CeOs2Si2 (I4/mmm) was studied in GGA-PBEsol, where its heat of formation equals -0.71 eV/atom.
The (100) surface of Al5P2As3 (C2) (13.3 Å film) was studied in HISS+SOC, where its electron affinity χ equals 4.49 eV.
Ca3Pd4Bi2 (C2/m) was studied in GGA-PBEsol, where its near-Fermi-level density of states (DOS, window half-width ≈ 0.4 eV) equals 0.380 states/eV per atom.
Within rMS-RPBEl, neutral Bi_Pt (11-fold site) in Pt5SiBi (P4/mmm, No. 123) (28-atom cell) is found to have a near-Fermi-level density of states (DOS, window half-width ≈ 0.4 eV) of 0.444 states/eV per atom.
The (10-11) surface of Ba3Sr2In4 (P-3m1) (18.4 Å film) was studied in r²SCAN+D3(BJ)-ATM, where its near-Fermi-level density of states (DOS, window half-width ≈ 0.2 eV) equals 0.670 states/eV per atom.
A neutral S-on-In antisite in Sc4InC2S (P-6m2) (32-atom cell) was studied in HISS, where its near-Fermi-level density of states (DOS, window half-width ≈ 0.4 eV) equals 0.162 states/eV per atom.
A neutral Au vacancy in ZrRhPdAu (Pmmm) (32-atom cell, from the pure elements) was studied in OFR2 (remark: doubtful: it includes the strain energy of another functional's geometry), where its formation energy equals 1.92 eV.
TlRb5Cl2Br4 (Cm, No. 8) was studied in PET-OMat-S (machine-learned potential), where its heat of formation equals -1.79 eV/atom.
Within rev-vdW-DF2, WNb2Ge2 (P4/mbm, No. 127) (remark: doubtful: it includes the strain energy of another functional's geometry) is found to have a heat of formation of -0.10 eV/atom.
Neutral Si_i in NiSrSi2 (R3m, No. 160) (32-atom cell, from the pure elements) was studied in PET-MAD-S 1.6 (machine-learned potential), where its formation energy equals 1.58 eV.
In2SrBaP2 (Imma, No. 74) was studied in GGA-PBEsol, where its isotropic aggregate VP equals 3.699 km s⁻¹, its vt (polycrystal) equals 2.126 km s⁻¹ and its Debye temperature from elastic wave velocities equals 227.1 K.
Within DD-r²SCANH, neutral F_i in HfSnGe2O7 (C2, No. 5) (33-atom cell) (remark: doubtful) is found to have a theoretical largest Eg near the Fermi energy of 2.360 eV.